DFT results

Calculations on V_Al-V_Sc divacancy in ScAl₂ (Fd-3m) with RPBE (remark: the same calculation in r2SCAN missed its lab check on diffusion in compounds) yield a defect formation energy (effective), E_f^eff, for the on-stoichiometry crystal at 300 °C of 3.04 eV.

Calculations on layered hexagonal (held flat) GaN with Sc on 41.7% of the cation sites (stress-free, one quasi-random Ga28Sc20N48 cell) with r2SCAN+rVV10 yield a crystal volume per cation-sublattice site of 23.78 Å3 and a c/a of 1.295.

With r2SCAN + T-matrix and Boltzmann transport, we obtain for Re on Si's site in diamond cubic Si (Fd-3m) (charge -1, no free-carrier scattering, 1e20 defects/cm³) (remark: this method missed its lab check on dopants that give free carriers) a phonon thermal conductivity at 300 K with the defect's mass mismatch but unchanged force constants of 60.3 W/mK and a lattice thermal conductivity κL at 300 K including only the force-constant perturbation of the defect of 129 W/mK.

With transition-state theory on r2SCAN-D4//PBE0-D3(BJ), we obtain for the gas-phase reaction ZrEt(NMe2)3 → ZrH(NMe2)3 + C2H4 (remark: not checked against measurements) a log10 k_uni (s⁻¹) in the high-pressure limit at 200 °C of -2.0, a log10 k_uni (s⁻¹) in the high-pressure limit at 300 °C of 0.6 and a log10 k_uni (s⁻¹) in the high-pressure limit at 400 °C of 2.4.

With B2GP-PLYP-D3(BJ)//ωB97X-D3(BJ), we obtain for the gas-phase dissociative electron attachment e⁻ + CH2=CMeCOOMe → CH3OCO⁻ + CH3CCH2 (parent molecule: methyl methacrylate) (remark: not checked against measurements) a thermochemical threshold Eth(0 K) of 3.07 eV.

With RPBE ΔSCF on r2SCAN+rVV10 geometries, we obtain for a surface W atom (bonded to H and 10 W, and to C of the adsorbate; level with the adsorbate-free surface's top heavy atom) beside intact adsorbed pyridine on bare W(110) (coverage 0.88 per nm²) (remark: its lab check passed, but had no case like this) a W 4f7/2 BE (vs. EF, one-point calibration to experiment) of 31.17 eV and a ΔBE(W 4f7/2) vs. the substrate peak of -0.23 eV.

Calculations on the pre-reactive complex for the protonolysis reaction AlF₃ + H₂O₂ → Al(OOH)F₂ + HF in the gas phase (singlet spin state) with r2SCAN-D4//ωB97X-D3(BJ) (remark: not checked against measurements) yield a relative enthalpy at 298 K (vs. separated reactants) of -122.1 kJ mol⁻¹.

With r2SCAN on r2SCAN+rVV10 geometries, we obtain for the reaction Si-C + HF → Si-F + H-C of one molecule with one Si-C bond in amorphous SiBCN with 8% H (modelled as Si28B24N54C8H10) (at one 1.98 Å bond picked for a low transition state, with the attacked Si bonded to 3 N and 1 C, and the leaving C to 1 B and 3 Si at angles of 97°, 102° and 136° to the bond) (remark: the same calculation in r2SCAN+rVV10 missed its lab check on reaction energies; the glass is a bond-switching model; other bonds change too; this glass's gap and easiest reactions may be those of defects; the molecule splits at another bond first) a reaction energy ΔE referenced to the isolated molecule and the bare glass, negative if favorable of 1.25 eV.

Calculations on C on Si's site next to O on N's site in beta-Si3N4 (P63/m) (in its lowest form at each charge) with DFT-HSE06 (remark: not checked against measurements) yield a lowest principal value of the force dipole tensor at defect charge q = +1, Fermi level at the top of the valence band (positive when it dilates the crystal) of -20.7 eV, a second-largest principal value of the elastic dipole tensor Pij at q = +1 with the Fermi level at the valence band edge (positive sign for expansion) of -12.4 eV and a largest principal elastic dipole component, q = +1, Fermi level referenced to and set at the VBM (positive sign for lattice dilation) of 2.6 eV.

Calculations on the C–H activation step C5H6(a) → C5H5(a) + H(a) on molybdenum (321) with rev-vdW-DF2 yield a TS C···H distance (bond cleavage) of 1.21 angstrom, a magnitude of the imaginary vibrational wavenumber at the saddle point, slab kept rigid of 204 1/cm, a total net Bader charge of the adsorbed species in the TS geometry of -0.54 e and a zero-point energy contribution to the forward activation barrier of -0.06 eV.

With r2SCAN-D4/SMD//B3LYP-D4, we obtain for Si–Si bond breaking by F⁻ attack on Si(OH)₂F-SiH₃ in water (cluster model for Si) (3 additional explicit water molecules, 1 M etchant, associative mechanism) (remark: this method missed its lab check; in ωB97M-V/SMD it lies below a neighboring minimum, so is no barrier from that side) a relative Gibbs energy of the third transition state (hydrogen transfer, 25 °C, separated reactants = 0) of 12.9 kJ mol⁻¹.

With DFT-r2SCAN, we obtain for Co on Hf's site in HfZrO4 (Pc) (an ordered alloy, in its lowest form at each charge) (remark: the supercell may bias an open shell's anisotropy; not checked against measurements) a lowest principal value of the force dipole tensor at defect charge q = -1, Fermi level at the top of the valence band (positive when it dilates the crystal) of -3.7 eV, a second-largest principal value of the elastic dipole tensor Pij at q = -1 with the Fermi level at the valence band edge (positive sign for expansion) of -2.1 eV and a largest principal elastic dipole component, q = -1, Fermi level referenced to and set at the VBM (positive sign for lattice dilation) of 3.1 eV.